Compound	Space group	Functional	Result
cubic Os3Sn7	Im-3m, #229	r2SCAN	mean Bader basin volume (Os) 21.8 Å³; mean Bader basin volume (Sn) 20.6 Å³
tetragonal Cs4TlF5	I4, #79	r2SCAN	mean Bader basin volume (Cs) 35.4 Å³; mean Bader basin volume (Tl) 31.5 Å³; mean Bader basin volume (F) 17.5 Å³
cubic GeV4Se4S4	F-43m, #216	r2SCAN	mean Bader basin volume (Ge) 16.5 Å³; mean Bader basin volume (V) 9.8 Å³; mean Bader basin volume (Se) 25.9 Å³; mean Bader basin volume (S) 25.5 Å³
monoclinic Ag3Cr2TiSe6	C2/m, #12	r2SCAN	mean Bader basin volume (Ag) 26.8 Å³; mean Bader basin volume (Cr) 10.5 Å³; mean Bader basin volume (Ti) 10.5 Å³; mean Bader basin volume (Se) 27.2 Å³
orthorhombic ScRhPdCu	Pmmm, #47	r2SCAN	mean Bader basin volume (Sc) 9.6 Å³; mean Bader basin volume (Rh) 18.3 Å³; mean Bader basin volume (Pd) 17.8 Å³; mean Bader basin volume (Cu) 12.8 Å³
monoclinic Ba2AgGa2	C2/m, #12	r2SCAN	mean Bader basin volume (Ba) 31.4 Å³; mean Bader basin volume (Ag) 30.0 Å³; mean Bader basin volume (Ga) 33.0 Å³
triclinic C13H7CdNO5	P-1, #2	r2SCAN+rVV10	mean Bader basin volume (N) 11.7 Å³; mean Bader basin volume (H) 5.8 Å³; mean Bader basin volume (Cd) 15.2 Å³; mean Bader basin volume (C) 9.2 Å³; mean Bader basin volume (O) 15.9 Å³
δ-cadmium iodate	-	r2SCAN+rVV10	mean Bader basin volume (Cd) 14.6 Å³; mean Bader basin volume (I) 16.2 Å³; mean Bader basin volume (O) 15.4 Å³
trigonal ordered K1.5Na0.5BeF4	P-3m1, #164	r2SCAN	mean Bader basin volume (K) 18.7 Å³; mean Bader basin volume (Na) 7.4 Å³; mean Bader basin volume (Be) 1.3 Å³; mean Bader basin volume (F) 15.7 Å³
KLi6SbO6	R-3m	r2SCAN	mean Bader basin volume (K) 17.6 Å³; mean Bader basin volume (Li) 2.9 Å³; mean Bader basin volume (Sb) 9.2 Å³; mean Bader basin volume (O) 15.9 Å³
tetragonal LaMg2PtSi	I4mm, #107	r2SCAN	mean Bader basin volume (La) 23.0 Å³; mean Bader basin volume (Mg) 6.8 Å³; mean Bader basin volume (Pt) 38.8 Å³; mean Bader basin volume (Si) 32.4 Å³
HfTi2Ga4	I4/mmm	r2SCAN	mean Bader basin volume (Hf) 16.3 Å³; mean Bader basin volume (Ti) 11.4 Å³; mean Bader basin volume (Ga) 18.9 Å³
CaLa2ZnN	P4/mmm	r2SCAN+rVV10	mean Bader basin volume (Ca) 15.1 Å³; mean Bader basin volume (La) 26.2 Å³; mean Bader basin volume (Zn) 40.2 Å³; mean Bader basin volume (N) 16.1 Å³
monoclinic MgAg2Au6	C2/m, #12	r2SCAN	mean Bader basin volume (Mg) 6.0 Å³; mean Bader basin volume (Ag) 17.0 Å³; mean Bader basin volume (Au) 20.1 Å³
tetragonal Ba4InP4	P42/nmc, #137	r2SCAN+rVV10	mean Bader basin volume (Ba) 29.5 Å³; mean Bader basin volume (In) 18.7 Å³; mean Bader basin volume (P) 39.6 Å³
monoclinic C7H4BClF3KO	P21/c, #14	r2SCAN+rVV10	mean Bader basin volume (F) 14.6 Å³